Q: What does r²SCAN give for PtSO4 in #49?
A: The magnetization M is 0.00 μ_B/atom.

Q: What does r²SCAN give for Hf3Ru2Pb2 in #139?
A: The magnetization M is 0.00 μ_B/atom.